Task: estimate the r2SCAN meta-GGA result for a Zn atom (bonded to 4 O; 2.80 Å from the defect) at interstitial H (charge -1; as a hydroxyl; nearest metals In at 2.5 Å, Zn at 2.6 Å, In at 2.8 Å, Zn at 2.8 Å and Zn at 2.8 Å) in low-density amorphous InGaZnO4 (4.75 g/cm³) (remark: such values missed their lab check; a learned potential made the glass; metals trap two of the electrons, and in HSE06 such forms are almost never as stable as charge +1; includes a lasting rearrangement of the glass).
Answer: ⁶⁷Zn quadrupolar coupling constant C_Q -16.4 MHz and asymmetry parameter η of the electric field gradient tensor 0.40

Task: estimate the PBEsol ΔSCF on r2SCAN+rVV10 geometries result for a surface O atom (bonded to H and Si, and to Al of the adsorbate; donating an H bond to O; 0.1 Å below the adsorbate-free surface's top heavy atom) beside the adsorbed product of the step Al-O-H* + Hf(NMe2)4 → Al-O-Hf(NMe2)3* + HNMe2 (earlier: AlMe3 monomer binds at O-H and loses Me as CH4, then H2O replaces the grafted group's Me with OH, releasing CH4 (twice)) on α-cristobalite SiO2(101) with 4.9 single silanols per nm² (coverage 0.61 per nm²) (remark: its lab check passed, but had no case like this; the product may have lower forms).
Answer: O 1s core-level binding energy (CLBE, from the surface's pre-adsorption vacuum level, aligned to one measured peak) 539.83 eV and O 1s BE shift from the substrate signal 1.89 eV